Calculated properties

* ZnCdO2 (space group P4/mmm): DFT (PBE) ρ 7.169 g/cm^3, average nearest-neighbor distance ⟨dNN⟩ 2.293 Å, mean separation ⟨d⟩ between cadmium and its 6 closest neighbors 2.299 Å, mean separation ⟨d⟩ between zinc and its 6 closest neighbors 2.299 Å
* Mg4Ir10CoNiB4 (space group P4/m): r²SCAN+rVV10 (remark: doubtful: it includes the strain energy of another functional's geometry) ΔHf -0.41 eV per atom
* rutile-type RuO2, nitrogen incorporated on the oxygen sublattice (N_O), 1 in 16: DFT (r2SCAN) unit cell dimension a 4.520 Å, unit-cell edge length c 3.063 Å, doped-site bond distance d_avg, averaged over the 3 nearest neighbours 1.887 Å, relative change in mean atomic volume 0.365 %
* MnCoP (space group Pnma), (010) face, 5.2 Å film: SevenNet-l3i5 (machine-learned potential) E_surf 1.88 J/m²